Calculated properties

Crystal	System	Method	Remark	Quadrupole coupling C_Q of ¹⁷O [MHz]
amorphous InGaZnO4 of low density (5.53 g/cm³)	O atom (bonded to 2 In and 2 Zn; 3.23 Å from the defect) at an O vacancy (charge 0; the missing O was bonded to 1 In and 2 Ga; nearest metals Ga at 1.6 Å, In at 1.7 Å, Ga at 2.5 Å, Zn at 3.0 Å and Ga at 3.5 Å)	LAK on r2SCAN geometries	such values missed their lab check; a learned potential made the glass	-3.78